r2SCAN meta-GGA gives SnGe6Pb (Pm) (+1% biaxial strain in the (100) plane) (remark: doubtful) a N(E) within ~0.2 eV of E_F of 0.079 states/eV per atom.

MACE-MPA-0+D3(BJ) (machine-learned potential) predicts that Pb2ZrTiO6 (Pmm2) has a lowest ω_opt(Γ) (< 0 if imaginary) of 18.18 1/cm.

DFT-LDA predicts that ordered W0.5Mo0.5S2 (P-6m2) (under biaxial strain of +1.5% in the (0001) plane, other dimensions fixed) has a CBM effective mass of 0.63 mₑ.

GGA-PBE gives GeSi9 (I-4) (remark: doubtful) a CBM effective mass of 0.26 mₑ.